We ran transition-state theory on ωB97M-V//r2SCAN+rVV10 on trimethylindium adsorbed on amorphous SiO2 film surface with an areal OH density of 4.1/nm² (1.45 nm² cell, gas at 10 Pa) (remark: not checked against measurements; one patch of a glass that a learned potential made; the slab has a lower form) and found that its log10 of the equilibrium fractional coverage by the intact molecule at 250 °C, ignoring reactions is -6.7.
We ran hybrid DFT (HSE06) on a W dopant on a Hf site (W_Hf) in monoclinic hafnium oxide (net spin 0 μB at charge +2 and 1 μB at charge +1) (remark: the host also self-traps holes; such values missed their lab check) and found that its emission linewidth at 0 K for hole capture by the +1 charge state is 0.53 eV.
We ran ωB97M-V/C-PCM//B3LYP-D4 on the wet-etch step in which aqueous HF2⁻ breaks the Si(OH)-Si bond at a Si(111)-like corner of the H-capped Si10 cage (3 further explicit waters, etchant at 1 mol/L, associative path) (remark: this method missed its lab check; no saddle was found, so a constrained structure stands in for it) and found that its ΔG(separated reactants → TS2) at 25 °C (H transfer with Si–Si bond breaking) is 65.5 kJ/mol.
We ran DFT (LDA) on parallel-stacked bilayer BN sliding from the Ab Bc to the Ab Ca configuration (sites lettered from the bottom, anions in capitals) (remark: not checked against measurements; the LDA lacks long-range dispersion) and found that its interlayer binding energy Eb is 10.35 meV/Å^2.
We ran harmonic transition-state theory on r2SCAN+rVV10//rev-vdW-DF2 on SiN(CH3)2* + H* → Si* + HN(CH3)2* on Ni2Si(100) (δ phase, Ni termination, cell axes b < a < c) (remark: the same calculation in rev-vdW-DF2 missed its lab check on barriers; the surface itself rearranges) and found that its log10 of the backward rate constant in site⁻¹ s⁻¹ at 300 °C and unit coverages is -1.7.
We ran scalar-relativistic MP2 on the Tc–Sb pair (neutral atoms, isolated) (lowest electronic state found, spin-unrestricted) (remark: unlike r2SCAN's) and found that its N↑ − N↓ at 1.1 Å separation is 0.00, its N↑ − N↓ at 1.2 Å separation is 0.00, its N↑ − N↓ at 1.8 Å separation is 0.00, its N↑ − N↓ at 2 Å separation is 0.00, its N↑ − N↓ at 2.2 Å separation is 0.00 and its N↑ − N↓ at 2.4 Å separation is 2.
We ran HISS on H_O (one H on an O site) in amorphous In-Ga-Zn oxide with In:Ga:Zn = 4:1:1 (remark: a learned potential made the glass; not checked against measurements; in r2SCAN it would probably ionise first at some sites) and found that its site-to-site spread (SD) of the lowest single-jump barrier, metal-site H to OH, q = +1 is 0.32 eV and its standard deviation of the minimum single-jump activation energy across sites (H hopping among metals, charge +1) is 0.77 eV.
We ran ωB97M-V//r2SCAN+rVV10 on AlCl3 adsorbed on bare GaN(10-10) (coverage 1.01 per nm², intact) (remark: not checked against measurements; at best metastable, as a reacted form is lower in r2SCAN+rVV10) and found that its adsorption energy per half Al2Cl6 molecule consumed, free Al2Cl6 as reference is -2.91 eV.
We ran r2SCAN+rVV10 on polar orthorhombic (Pca21) Hf0.5Zr0.5O2 with Ca on 3.12% of the cation sites and compensating vacancies on 1.56% of the O sites ((001) film at +3% biaxial strain, one quasi-random Zr16Hf15CaO63 cell, single domain, axis 1 the long one and 3 along the polarization as counted from fluorite) (remark: not checked against measurements) and found that its piezoelectric tensor component e33 is -2.45 C/m2, its piezoelectric tensor component e31 is -3.93 C/m2, its piezoelectric tensor component e32 is -2.39 C/m2, its piezoelectric tensor component e15 is -0.74 C/m2 and its piezoelectric tensor component e24 is 0.29 C/m2.
When an O vacancy near the interface of monoclinic HfO2(001) on amorphous SiO2 (2.5 Å into the monoclinic HfO2 from interface 1, total charge 0, reaction: among the atoms of the O vacancy + H2, a step that breaks Hf-H and forms Hf-H and Hf-H) is calculated with r2SCAN+rVV10 (remark: one path at one site in one model; a more direct path may be much lower; the start was held apart, and is no minimum; a doubtful saddle; no saddle lies above both ends; not checked against measurements), the activation barrier in the forward direction is 0.00 eV.
When the reaction N-H* + Hf(NMe2)4 → N-Hf(NMe2)3* + HNMe2 (Hf(NMe2)4 = tetrakis(dimethylamido)hafnium) on TiN(111) capped with a complete NH layer in place of the next N layer (0.93 nm² cell, gas at 10 Pa) is calculated with transition-state theory on optB88-vdW//r2SCAN+rVV10 (remark: r2SCAN+rVV10 missed its lab check on sticking probabilities; crowded by its periodic images; includes a surface proton's move), the log10 of net reaction events per site per second at 150 °C, disregarding competing reactions is -2.3, the log10 of net reaction events per site per second at 250 °C, disregarding competing reactions is -2.8, the log10 of net reaction events per site per second at 350 °C, disregarding competing reactions is -3.1 and the log10 of net reaction events per site per second at 450 °C, disregarding competing reactions is -3.4.
We ran ωB97M-V/SMD//B3LYP-D4 with no outer waters on aqueous [Cu(C3H5NO2S)(H2O)3] (square pyramidal, doublet, ligand bound by 1 amine N and 1 thiol S; ligand, in any protonation state: L-cysteinate) and found that its energy of the highest occupied molecular orbital is -8.188 eV, its LUMO energy (may be a diffuse state) is -0.627 eV, its solvation free energy (continuum model) is -224.6 kJ/mol and its molecular dipole moment is 21.43 D.